First-principles data

[DFT-PBEsol] NiGaGe2O6 [R3], on the lattice of NiGaPb2O6: net spin moment = 0.17 μ_B/atom
[MACE-MPA-0+D3(BJ) (machine-learned potential)] Y3NbO7 [Pnma]: wavenumber of the lowest-lying optical phonon at the Brillouin zone centre (negative if imaginary) = 31.83 1/cm
[DFT-PBEsol] InNiGaF6 [P312] (remark: without LO-TO splitting): highest phonon wavenumber at q = 0 (without LO–TO splitting) = 485 1/cm
[optB88-vdW] BaIrPtO6 [P312]: net spin moment = 0.29 μ_B/atom